Computed values

At the PET-MAD-S 1.6 (machine-learned potential) level, ordered In₀.₈₇₅Ga₀.₁₂₅P₀.₆₂₅Sb₀.₃₇₅ in R3m shows an E_f of -0.29 eV/atom.